We ran r2SCAN ΔSCF on r2SCAN+rVV10 geometries on a surface Y atom (bonded to 5 O, and to 2 F of the adsorbate; 0.8 Å below the adsorbate-free surface's top heavy atom) beside reacted MoF6 (split into F5Mo (on O and Y) and F (on Y)) on adsorbate-free Y2O3(111) in the bixbyite structure (adsorbed at a surface density of 0.52 × 10¹⁴ per cm²) (remark: its lab check passed, but had no case like this; its calibration, in a metal, may not carry over; other products may be lower; less sure for a transition metal in a compound) and found that its core-level Y 3d5/2 binding energy (from the vacuum level of the adsorbate-free surface, calibrated to one measured line) is 161.19 eV.